Simulation summary

* Ir5/Rh(111), lowest-energy structure found, unreacted with the surface: RPBE (remark: the same calculation in r2SCAN+rVV10 missed its lab check) −E_form per atom of the adsorbed cluster, relative to isolated adatoms (positive = stable) 0.94 eV, energy required to detach a single atom from the cluster onto the bare surface as an isolated adatom 1.45 eV, E_form per atom (vs. bulk metal) 1.15 eV, E_b/n relative to isolated gas-phase atoms (positive = bound) 5.38 eV, energy to split into supported clusters of 3 and 2 atoms 1.67 eV
* 6-atom Au cluster on hydroxylated α-Al2O3(0001), with 15.3 bridging OH per nm², lowest-energy structure found, unreacted with the surface: r²SCAN+rVV10 (remark: this method missed its lab check; a larger cell may hold a lower, longer shape; the flat form isn't level) −E_form per atom of the adsorbed cluster, relative to isolated adatoms (positive = stable) 1.42 eV, energy required to detach a single atom from the cluster onto the bare surface as an isolated adatom 2.24 eV, E_form per atom (vs. bulk metal) 1.37 eV, E_b/n relative to isolated gas-phase atoms (positive = bound) 2.45 eV, energy to split into supported clusters of 4 and 2 atoms 1.18 eV, energy to split into supported clusters of 3 and 3 atoms 2.66 eV
* supported Pt_2 cluster on bare TaC(100), lowest-energy structure found, unreacted with the surface: RPBE (remark: the same calculation in r2SCAN+rVV10 missed its lab check) −E_form per atom of the adsorbed cluster, relative to isolated adatoms (positive = stable) 0.25 eV, energy required to detach a single atom from the cluster onto the bare surface as an isolated adatom 0.50 eV, E_form per atom (vs. bulk metal) 0.43 eV, E_b/n relative to isolated gas-phase atoms (positive = bound) 4.40 eV
* a 2-atom Ag cluster on bare ZrN(100), lowest form found, unreacted with the surface: DFT (PBEsol) (remark: the same calculation in r2SCAN+rVV10 missed its lab check) −E_form per atom of the adsorbed cluster, relative to isolated adatoms (positive = stable) 0.09 eV, energy required to detach a single atom from the cluster onto the bare surface as an isolated adatom 0.18 eV, E_form per atom (vs. bulk metal) 1.05 eV, E_b/n relative to isolated gas-phase atoms (positive = bound) 2.03 eV
* Zn_3 cluster on monolayer WSe2, lowest-energy structure found, unreacted with the surface: DFT (PBEsol) (remark: the same calculation in r2SCAN+rVV10 missed its lab check) −E_form per atom of the adsorbed cluster, relative to isolated adatoms (positive = stable) 0.28 eV, energy required to detach a single atom from the cluster onto the bare surface as an isolated adatom 0.59 eV, E_form per atom (vs. bulk metal) 1.16 eV, E_b/n relative to isolated gas-phase atoms (positive = bound) 0.42 eV
* cluster of 5 Ru atoms on freestanding single-layer MoS2 with one S vacancy per 16 top-layer S sites, lowest-energy structure found, unreacted with the surface: DFT (PBEsol) (remark: the same calculation in r2SCAN+rVV10 missed its lab check; each separated part has a vacancy of its own) −E_form per atom of the adsorbed cluster, relative to isolated adatoms (positive = stable) 0.13 eV, energy to split into supported clusters of 3 and 2 atoms 0.78 eV
* Rh3/Mo(110), lowest-energy structure found, unreacted with the surface: RPBE (remark: the same calculation in r2SCAN+rVV10 missed its lab check) −E_form per atom of the adsorbed cluster, relative to isolated adatoms (positive = stable) 0.05 eV, energy required to detach a single atom from the cluster onto the bare surface as an isolated adatom 0.14 eV, E_form per atom (vs. bulk metal) -0.51 eV, E_b/n relative to isolated gas-phase atoms (positive = bound) 5.49 eV
* cluster of 2 Mo atoms on adsorbate-free tetragonal W2N(001) isostructural with β-Mo2N, lowest-energy structure found, unreacted with the surface: r²SCAN+rVV10 (remark: this method missed its lab check; rests on an intact structure that is metastable against reacting with the surface; the slab's magnetism may be an artefact; the surface is metastable, as it has a lower form) −E_form per atom of the adsorbed cluster, relative to isolated adatoms (positive = stable) 0.23 eV, energy required to detach a single atom from the cluster onto the bare surface as an isolated adatom 0.45 eV, E_form per atom (vs. bulk metal) 1.59 eV, E_b/n relative to isolated gas-phase atoms (positive = bound) 4.40 eV
* a 5-atom Cu cluster on Ge(100)-(2×1), with one H on each dimer atom, lowest form found, unreacted with the surface: r²SCAN+rVV10 (remark: this method missed its lab check; an atom lies within the surface; includes the cost of raising sunken adatoms to the surface; rests on an intact structure that is metastable against reacting with the surface) −E_form per atom of the adsorbed cluster, relative to isolated adatoms (positive = stable) 0.81 eV
* Rh_3 cluster on clean Si-Co-Si-trilayer-terminated CoSi2(111), putative ground state, reactive adsorption included: r²SCAN+rVV10 (remark: this method missed its lab check; it reacts with the surface, and a lower structure may well be missing) −E_form per atom of the adsorbed cluster, relative to isolated adatoms (positive = stable) -0.78 eV, E_form per atom (vs. bulk metal) -0.10 eV, E_b/n relative to isolated gas-phase atoms (positive = bound) 5.88 eV
* Cu3 on θ-TaN(0001) terminated by a full NH layer in place of the next N, lowest-energy structure found, unreacted with the surface: RPBE (remark: the same calculation in r2SCAN+rVV10 missed its lab check; an idealized termination) −E_form per atom of the adsorbed cluster, relative to isolated adatoms (positive = stable) 0.70 eV, energy required to detach a single atom from the cluster onto the bare surface as an isolated adatom 1.29 eV, E_form per atom (vs. bulk metal) 1.51 eV, E_b/n relative to isolated gas-phase atoms (positive = bound) 1.52 eV
* a 5-atom W cluster on Ru(0001), lowest form found, unreacted with the surface: RPBE (remark: the same calculation in r2SCAN+rVV10 missed its lab check) −E_form per atom of the adsorbed cluster, relative to isolated adatoms (positive = stable) 0.07 eV, energy required to detach a single atom from the cluster onto the bare surface as an isolated adatom 0.43 eV, E_form per atom (vs. bulk metal) 1.27 eV, E_b/n relative to isolated gas-phase atoms (positive = bound) 6.38 eV, energy to split into supported clusters of 3 and 2 atoms 0.68 eV
* adsorbed molybdenum cluster of 3 atoms on graphene, lowest-energy structure found, unreacted with the surface: r²SCAN+rVV10 (remark: this method missed its lab check; the program warned about an electronic state) −E_form per atom of the adsorbed cluster, relative to isolated adatoms (positive = stable) 1.74 eV, energy required to detach a single atom from the cluster onto the bare surface as an isolated adatom 2.65 eV, E_form per atom (vs. bulk metal) 3.96 eV, E_b/n relative to isolated gas-phase atoms (positive = bound) 2.02 eV
* Ru_4/m-HfO2(-111) (clean surface), lowest-energy structure found, unreacted with the surface: HSE06+D3(BJ)//r²SCAN+rVV10 (remark: the same calculation in r2SCAN+rVV10 missed its lab check; rests on an intact structure that is metastable against reacting with the surface; the program warned about an electronic state) −E_form per atom of the adsorbed cluster, relative to isolated adatoms (positive = stable) 1.29 eV
* supported Au_6 cluster on bare TiC(100), lowest-energy structure found, unreacted with the surface: DFT (PBEsol) (remark: the same calculation in r2SCAN+rVV10 missed its lab check) −E_form per atom of the adsorbed cluster, relative to isolated adatoms (positive = stable) 0.78 eV, energy required to detach a single atom from the cluster onto the bare surface as an isolated adatom 1.03 eV, E_form per atom (vs. bulk metal) 0.51 eV, E_b/n relative to isolated gas-phase atoms (positive = bound) 3.22 eV, energy to split into supported clusters of 4 and 2 atoms 1.33 eV, energy to split into supported clusters of 3 and 3 atoms 0.81 eV
* 5-atom molybdenum cluster supported on β-Si3N4(10-10) bearing 4.5 NH2 and 4.5 NH per square nanometre, lowest-energy structure found, unreacted with the surface: rev-vdW-DF2 (remark: the same calculation in r2SCAN+rVV10 missed its lab check; may include a change of the surface itself; rests on an intact structure that is metastable against reacting with the surface) −E_form per atom of the adsorbed cluster, relative to isolated adatoms (positive = stable) 3.30 eV, energy required to detach a single atom from the cluster onto the bare surface as an isolated adatom 4.22 eV
* a 5-atom Cu cluster on Pt(111), lowest form found, unreacted with the surface: r²SCAN+rVV10 (remark: this method missed its lab check; the program warned about an electronic state) −E_form per atom of the adsorbed cluster, relative to isolated adatoms (positive = stable) 0.23 eV, energy required to detach a single atom from the cluster onto the bare surface as an isolated adatom 0.39 eV, E_form per atom (vs. bulk metal) 0.18 eV, E_b/n relative to isolated gas-phase atoms (positive = bound) 3.96 eV, energy to split into supported clusters of 3 and 2 atoms 0.60 eV
* supported Ir_5 cluster on bare RuO2(110), lowest-energy structure found, unreacted with the surface: RPBE (remark: the same calculation in r2SCAN+rVV10 missed its lab check; rests on an intact structure that is metastable against reacting with the surface; the slab's magnetism may be an artefact) −E_form per atom of the adsorbed cluster, relative to isolated adatoms (positive = stable) 1.35 eV, energy required to detach a single atom from the cluster onto the bare surface as an isolated adatom 2.38 eV, energy to split into supported clusters of 3 and 2 atoms 3.81 eV
* 2-atom ruthenium nucleus on clean WC(0001) (W-terminated), lowest-energy structure found, unreacted with the surface: DFT (PBEsol) (remark: the same calculation in r2SCAN+rVV10 missed its lab check) −E_form per atom of the adsorbed cluster, relative to isolated adatoms (positive = stable) 0.11 eV, energy required to detach a single atom from the cluster onto the bare surface as an isolated adatom 0.21 eV, E_form per atom (vs. bulk metal) 0.64 eV, E_b/n relative to isolated gas-phase atoms (positive = bound) 7.13 eV
* Ag_5 cluster on Si(100)-(2×1) with H on both dimer atoms, one apiece, lowest-energy structure found, unreacted with the surface: r²SCAN+rVV10 (remark: this method missed its lab check) −E_form per atom of the adsorbed cluster, relative to isolated adatoms (positive = stable) 0.67 eV, E_form per atom (vs. bulk metal) 1.30 eV, E_b/n relative to isolated gas-phase atoms (positive = bound) 1.87 eV, energy to split into supported clusters of 3 and 2 atoms 1.23 eV
* W2/Ti(0001), lowest-energy structure found, unreacted with the surface: RPBE (remark: the same calculation in r2SCAN+rVV10 missed its lab check; the slab's magnetism may be an artefact) −E_form per atom of the adsorbed cluster, relative to isolated adatoms (positive = stable) 0.45 eV, energy required to detach a single atom from the cluster onto the bare surface as an isolated adatom 0.90 eV, E_form per atom (vs. bulk metal) 1.80 eV, E_b/n relative to isolated gas-phase atoms (positive = bound) 5.85 eV
* Co 5-mer on monolayer hexagonal BN, lowest-energy structure found, unreacted with the surface: r²SCAN+rVV10 (remark: this method missed its lab check) −E_form per atom of the adsorbed cluster, relative to isolated adatoms (positive = stable) 1.61 eV, energy required to detach a single atom from the cluster onto the bare surface as an isolated adatom 2.54 eV, E_b/n relative to isolated gas-phase atoms (positive = bound) 2.36 eV, energy to split into supported clusters of 3 and 2 atoms 3.06 eV
* supported Cu_4 cluster on bare RuAl(110), lowest-energy structure found, unreacted with the surface: r²SCAN+rVV10 (remark: this method missed its lab check; the program warned about an electronic state; the slab's magnetism may be an artefact) −E_form per atom of the adsorbed cluster, relative to isolated adatoms (positive = stable) 0.32 eV, energy required to detach a single atom from the cluster onto the bare surface as an isolated adatom 0.57 eV, E_form per atom (vs. bulk metal) 0.34 eV, E_b/n relative to isolated gas-phase atoms (positive = bound) 3.79 eV, energy to split into supported clusters of 2 and 2 atoms 0.67 eV
* a 5-atom Cu cluster on bare GaAs(110), lowest form found, unreacted with the surface: rev-vdW-DF2 (remark: the same calculation in r2SCAN+rVV10 missed its lab check; may include a change of the surface itself; an atom lies within the surface) −E_form per atom of the adsorbed cluster, relative to isolated adatoms (positive = stable) 0.69 eV, E_form per atom (vs. bulk metal) 0.82 eV, E_b/n relative to isolated gas-phase atoms (positive = bound) 2.78 eV, energy to split into supported clusters of 3 and 2 atoms 0.73 eV